DFT results

## tetragonal In4GeSb2Se (#121)
DFT-HSE06 results
remark: doubtful: the gap is so narrow that the bands may be inverted
hole mass (harmonic mean over directions): 0.046 m_e

## tetragonal Ta4MoPd (#123)
EAM (force field) results
lowest optical phonon at the zone centre (negative if imaginary): 69.26 cm⁻¹

## orthorhombic Zr3Pd4Bi3As (#23)
DFT-r2SCAN results
volume: 23.3 Å³/atom

## cubic LuCo4Au (#216)
mBEEF results
formation energy: -0.23 eV/atom

## tetragonal CoAuNi (#107)
DFT-r2SCAN results
lowest optical phonon at the zone centre (negative if imaginary): 106.1 cm⁻¹

## tetragonal Nb3W2Al (#123), at the lattice parameters of V3W2Al
HISS results
density of states within about 0.2 eV of the Fermi level: 0.341 states/eV per atom

## monoclinic Ba4Pt (#10)
rev-vdW-DF2 results
formation energy: -0.44 eV/atom

## trigonal Pd2AgSn2 (#164)
SOGGA results
volume: 19.0 Å³/atom

## rhombohedral SnTeH2 (#166)
r2SCAN+rVV10 results
density: 6.380 g/cm³
mean distance to the nearest neighbour: 2.272 Å
lattice constant a: 3.789 Å
lattice constant c: 31.19 Å
mean distance from the Sn site to its 7 nearest neighbours: 2.263 Å

## monoclinic SbP3S2Se4 (#8)
HSE06+D3(BJ) results
theoretical band gap: 0.55 eV

## tetragonal LaBiO2Se (#107)
DFT-r2SCAN results
mean electronic relative permittivity: 7.625
long-wavelength refractive index (mean over directions): 2.761

## cubic NbW (#227), uniaxial strain ∥ [001]: -1%
PET-OMat-S (machine-learned potential) results
lowest optical phonon at the zone centre (negative if imaginary): 160.5 cm⁻¹

## tetragonal BeSiSb2 (#122)
DFT-HSE06 results
theoretical band gap: 0.93 eV

## monoclinic LuWO4 (#13), at p = 5 GPa
DFT-PBEsol results
volume: 11.3 Å³/atom

## orthorhombic IrAsS (#29)
DFT-PBEsol results
remark: without LO-TO splitting
highest zone-center phonon frequency: 396 cm-1

## rhombohedral CdZn6S7 (#160)
DFT-r2SCAN results
volume: 20.3 Å³/atom

## L12 Pd3Sn (Pm-3m), +1.2% biaxial strain in the (001) plane
DFT-r2SCAN results
lowest optical phonon at the zone centre (negative if imaginary): 96.47 cm⁻¹

## triclinic ordered KI0.25Cl1.75 (#1)
MS0 results
remark: doubtful: it includes the strain energy of another functional's geometry
energy of mixing from KCl2 and KI2 in the C2/m structure: 61.24 meV/atom

## tetragonal RhAu2Zn4 (#139)
OFR2 results
theoretical band gap: 0.00 eV

## tetragonal Al3P2As (#119)
DFT (LDA) results
hole mass (harmonic mean over directions): 0.300 m_e

## tetragonal NiZn2Si (#139), at the lattice parameters of NiCu2Si
BLYP results
density of states within about 0.2 eV of the Fermi level: 0.365 states/eV per atom
mean Fermi velocity: 7.267 10⁵ m/s
largest spin moment on one atom: 0.000 μB

## Tl2CdGeS4 (I-42m)
DFT (LDA) results
volume: 23.1 Å³/atom

## Mg2La (Fd-3m), on the lattice of Mg2Y
DFT-r2SCAN results
remark: doubtful
density of states within about 0.2 eV of the Fermi level: 0.722 states/eV per atom

## rhombohedral CdSiF6 (#148)
DFT-PBEsol results
volume: 12.7 Å³/atom

## tetragonal NiCu4 (#87), (001) in-plane biaxial strain of +2.4%
EAM (force field) results
lowest optical phonon at the zone centre (negative if imaginary): 146.2 cm⁻¹

## cubic Mg2Si (#225), (110) in-plane biaxial strain of +1.5%
DFT-PBEsol results
lowest optical phonon at the zone centre (negative if imaginary): 246.2 cm⁻¹

## orthorhombic Ru3AuAl4 (#47)
HSEsol results
theoretical band gap: 0.00 eV

## trigonal In2Ga4As3Sb3 (#156)
DFT-PBEsol results
shear modulus (Hill average): 29.60 GPa
Young's modulus (Hill average): 75.21 GPa
elastic constant C11: 98.86 GPa
elastic constant C12: 35.78 GPa
elastic constant C13: 28.40 GPa
elastic constant C33: 108.4 GPa

## orthorhombic VRu (#65)
DFT-HSE06 results
theoretical band gap: 0.00 eV
experiment: VRu (CsCl type, Pm-3m): band gap 0 eV (a metal, no gap)

## monoclinic K2Li2PtO4 (#12), uniaxial strain ∥ [001]: +1%
MACE-MPA-0 (machine-learned potential) results
volume: 12.8 Å³/atom

## trigonal In2GaN3 (#164), uniaxial strain ∥ [0001]: -1.5%
DFT-r2SCAN results
lattice constant a: 3.206 Å
lattice constant c: 7.738 Å
density: 8.232 g/cm³
mean distance to the nearest neighbour: 2.234 Å
shortest distance from N to its first shell of neighbours: 2.178 Å
longest distance from N to its first shell of neighbours: 2.305 Å

## tetragonal Nb2W (#139)
TM results
volume: 17.1 Å³/atom